Computed values

* PdFe5 (space group P-6m2): EAM (force field) C44 34.35 GPa
* InBP2 (space group P-4m2): PET-MAD-S 1.6 (machine-learned potential) C44 58.74 GPa, ν_VRH 0.277, estimated Vickers hardness (empirical correlation) 8.339 GPa, longitudinal wave speed cL in a polycrystal 6.388 km s⁻¹, transverse elastic wave velocity in the polycrystal 3.550 km s⁻¹, Debye temperature from elastic constants 451.1 K
* N2NbV (space group No. 164): MACE-MPA-0 (machine-learned potential) C44 126.1 GPa, ν_VRH 0.305, longitudinal wave speed cL in a polycrystal 8.402 km s⁻¹, transverse elastic wave velocity in the polycrystal 4.454 km s⁻¹, Debye temperature from elastic constants 689.4 K
* LaRh5 (space group No. 191): PET-OMat-S (machine-learned potential) C44 59.53 GPa, ν_VRH 0.335, longitudinal wave speed cL in a polycrystal 4.834 km s⁻¹, transverse elastic wave velocity in the polycrystal 2.408 km s⁻¹, Debye temperature from elastic constants 309.1 K
* tripotassium phosphide (space group No. 194), at the lattice parameters of K3As: PET-OMAD-S (machine-learned potential) C44 4.27 GPa, ν_VRH 0.323, longitudinal wave speed cL in a polycrystal 3.118 km s⁻¹, transverse elastic wave velocity in the polycrystal 1.594 km s⁻¹, Debye temperature from elastic constants 160.3 K
* InO8Si2Ta (space group No. 119): MACE-MPA-0 (machine-learned potential) C44 64.25 GPa, ν_VRH 0.333, longitudinal wave speed cL in a polycrystal 7.268 km s⁻¹, transverse elastic wave velocity in the polycrystal 3.637 km s⁻¹, Debye temperature from elastic constants 546.5 K
* BiSbSe2Te (space group No. 160): PET-OMat-S+D3(BJ) (machine-learned potential) C44 23.03 GPa, ν_VRH 0.272
* AlInN2 (space group P3m1), on the lattice of AlGaN2: MACE-MPA-0+D3(BJ) (machine-learned potential) C44 24.65 GPa, ν_VRH 0.429, longitudinal wave speed cL in a polycrystal 7.393 km s⁻¹, transverse elastic wave velocity in the polycrystal 2.614 km s⁻¹, Debye temperature from elastic constants 398.2 K